Computed values

| Compound | System | Theory | Remark | Distance from Ru to the bonded Ru atom of the adsorbate [Å] |
|---|---|---|---|---|
| RuAl(110) (clean surface) | surface Ru atom (bonded to 6 Al and 4 Ru, and to 2 C and Ru of the adsorbate; 0.3 Å above the adsorbate-free surface's top heavy atom) beside reacted RuCp2 (split into C10H9Ru (on Al and Ru) and H (on Ru)), at a coverage of 1.00/nm² | r2SCAN+rVV10 | other products may be lower | 2.99 |